Calculated properties

According to MS2, ordered NiAl₁.₅In₀.₅ (Pn3̄m) (remark: doubtful: it includes the strain energy of another functional's geometry) has a mixing energy relative to NiIn₂ and NiAl₂ in the Fm3̄m structure of 55.72 meV per atom.

According to MS1, ordered NiAl₀.₇₅In₁.₂₅ (P4̄3m) has a mixing energy relative to NiIn₂ and NiAl₂ in the Fm3̄m structure of 48.80 meV per atom.